Calculated properties

1. Σ13(320) grain boundary in Cu with C in hole 2 and C for its roomy atom and S for its tight atom, in a 2-fold cell: PET-MAD (a learned potential) per-defect segregation energy -0.477 eV, excess free volume 0.887 Å